Computed values

crystal	system	theory	remark	result
the gas-phase ligand exchange IrF6 + AlH(CH3)2 → IrHF5 + Al(CH3)2F	-	CCSD(T)//ωB97X-D3(BJ)	not checked against measurements; strong spin-orbit coupling is left out	reaction enthalpy at 298 K -219.2 kJ/mol
gas-phase reaction W((CH3)3CN)2(N(CH3)2)2 → WH((CH3)3CN)2(N(CH3)2) + CH3NCH2	-	PBE0-D3(BJ)	not checked against measurements	reaction enthalpy at 298 K 168.8 kJ/mol; reaction entropy at 298 K and 1 bar 178 J/(mol K)
gas-phase reaction SiF(CH3)3 → SiF(CH3)2 + CH3	-	rev-vdW-DF2//PBE0-D3(BJ)	not checked against measurements	reaction enthalpy at 298 K 378.1 kJ/mol
the gas-phase reaction WCp2H2 + NH3 → WCp2H(NH2) + H2	-	r2SCAN-D4//PBE0-D3(BJ)	not checked against measurements	reaction enthalpy at 298 K 59.3 kJ/mol
gas-phase reaction V(NEtMe)4 + H2O → V(NEtMe)3(OH) + HNEtMe	-	ωB97M(2)//PBE0-D3(BJ)	not checked against measurements	reaction enthalpy at 298 K -25.7 kJ/mol
gas-phase reaction CoCp(CO) + B(OH)(OSiH3)2 → CoH(OB(OSiH3)2)Cp(CO)	second reactant: a molecular model of boron's hydroxyl; surface modeled: silica	PBE0-D3(BJ)//ωB97X-D3(BJ)	not checked against measurements	reaction enthalpy at 298 K 35.2 kJ/mol
the gas-phase reaction HfCl4 + Si(NH2)4 → Hf(NHSi(NH2)3)Cl3 + HCl	second reactant: a molecular model of an amino group; surface modeled: silicon nitride	r2SCAN-D4//ωB97X-D3(BJ)	not checked against measurements; the pair has a much lower bound form, so the molecule may stay on the site instead; the new group bends back onto the metal, which a surface may not allow	reaction enthalpy at 298 K 1.7 kJ/mol
gas-phase abstraction Ru(Me-amd)2(CO)2 + H → Ru(CH3NC(CH3)NCH2)(Me-amd)(CO)2 + H2	Me-amd: N,N'-dimethylacetamidinate	r2SCAN-D4//ωB97X-D3(BJ)	the same calculation in ωB97M-V missed its lab check on transition metals' reaction enthalpies	reaction enthalpy at 298 K -95.5 kJ/mol
gas-phase reaction Co(MeCp)2 + H2 → Co(MeCp)H + MeCpH	-	PBE0-D3(BJ)	not checked against measurements; a ground state's spin is unsure	reaction enthalpy at 298 K 145.2 kJ/mol; reaction entropy at 298 K and 1 bar 88 J/(mol K)
gas-phase protolysis IrCp(CO)2 + HCOOH → Ir(HCOO)(CO)2 + CpH	-	ωB97M-V//ωB97X-D3(BJ)	this method missed its lab check on transition metals' reaction enthalpies	reaction enthalpy at 298 K 66.6 kJ/mol; Gibbs energy of reaction at 100 °C and 1 bar 68.0 kJ/mol; Gibbs energy of reaction at 200 °C and 1 bar 68.1 kJ/mol; Gibbs energy of reaction at 300 °C and 1 bar 68.2 kJ/mol; Gibbs energy of reaction at 400 °C and 1 bar 68.3 kJ/mol
the gas-phase reaction Ir(EtCp)(chd) → Ir(EtCp) + chd	chd: 1,3-cyclohexadiene	ωB97M(2)//PBE0-D3(BJ)	not checked against measurements	reaction enthalpy at 298 K 496.9 kJ/mol
gas-phase reaction MoCl5 + Si(NH2)3 → MoCl4 + SiCl(NH2)3	second reactant: a molecular model of a K centre, which is a threefold Si with an unpaired electron; surface modeled: silicon nitride	PW6B95-D3(BJ)//ωB97X-D3(BJ)	not checked against measurements; the pair has a much lower bound form, so the molecule may stay on the site instead	reaction enthalpy at 298 K -314.9 kJ/mol
gas-phase reaction CH3C(CH2)NH2 → CH3C(CH2)NH + H	-	CCSD(T)//PBE0-D3(BJ)	-	reaction enthalpy at 298 K 371.6 kJ/mol
gas-phase ligand exchange Al(CH3CH(CH3)O)(CH3)2 + SiH2Cl2 → Al(CH3)2Cl + SiH2ClOCH(CH3)2	-	PBE0-D3(BJ)//ωB97X-D3(BJ)	not checked against measurements	reaction enthalpy at 298 K -44.0 kJ/mol
the gas-phase reaction Pt(CH3)3Cp → Pt(CH3)2Cp + CH3	-	r2SCAN+rVV10//PBE0-D3(BJ)	not checked against measurements	reaction enthalpy at 298 K 203.6 kJ/mol
gas-phase reaction cyclo[C(CH3)(SiI3)CHCHCHCH] → cyclo[CHCHCHCHCI(CH3)] + SiI2	-	rev-vdW-DF2//PBE0-D3(BJ)	not checked against measurements	reaction enthalpy at 298 K 238.7 kJ/mol
gas-phase reaction TaHBr4 → TaBr3 + HBr	-	r2SCAN-D4//PBE0-D3(BJ)	not checked against measurements; a ground state's spin is unsure	reaction enthalpy at 298 K 255.8 kJ/mol
the gas-phase reaction Al(tBu)3 + HF → Al(tBu)2F + isobutane	-	r2SCAN-D4//PBE0-D3(BJ)	-	reaction enthalpy at 298 K -229.6 kJ/mol
gas-phase reaction SiH3N(C(CH3)(NCH3))(CH3) → CH3NC(CH3)NCH2 + SiH4	-	CCSD(T)//PBE0-D3(BJ)	not checked against measurements	reaction enthalpy at 298 K 165.5 kJ/mol
gas-phase reaction SiCl3OCH(CH2N(CH3)2)(CH3) → CH3N(CH2)CH3 + SiCl3OCHCH3	-	r2SCAN+rVV10//PBE0-D3(BJ)	not checked against measurements	reaction enthalpy at 298 K 305.7 kJ/mol
the gas-phase addition MoOF4 + H2 → MoH(OH)F4	-	PBE0-D3(BJ)//ωB97X-D3(BJ)	not checked against measurements	reaction enthalpy at 298 K 117.2 kJ/mol
gas-phase reaction CH3C(NH)NH2 → CH3CN + NH3	-	CCSD(T)//PBE0-D3(BJ)	not checked against measurements	reaction enthalpy at 298 K 21.7 kJ/mol
the gas-phase silylation TaCl5 + SiHCl3 → Ta(SiCl3)Cl4 + HCl	-	CCSD(T)//ωB97X-D3(BJ)	not checked against measurements	reaction enthalpy at 298 K 119.7 kJ/mol
gas-phase reaction NbF3 → NbF2 + F	-	CCSD(T)//PBE0-D3(BJ)	not checked against measurements; a ground state's spin is unsure	reaction enthalpy at 298 K 544.5 kJ/mol